At the PBE0 level, Si₂(CN₂)N₂ in Aea2, #41 shows a formation enthalpy of -0.69 eV/atom.